Computed values

- TiNbMoPd (P4mm): r²SCAN resistivity times mean free path along worst axis 11.3 ×10⁻¹⁶ Ω m²
- RhVSe4 (Cm): r²SCAN+rVV10 bulk over shear modulus 1.86, longitudinal sound speed 3.48 km/s, transverse sound speed 1.94 km/s, mean sound speed 2.16 km/s, Debye temperature 237 K, minimum lattice thermal conductivity 0.55 W/(m K)
- Cs2Si2Se5 (C2/c): r²SCAN+rVV10 shifted to the HSE06 gap refractive index at 589 nm (at 34° from a) 2.20, refractive index at 589 nm (along b) 2.21, refractive index at 589 nm (at 51° from c) 2.22
- TlMnScS3 (Cmcm): r²SCAN shifted to the HSE06 gap refractive index at 589 nm (along a) 2.87, refractive index at 589 nm (along b) 2.72, refractive index at 589 nm (along c) 2.91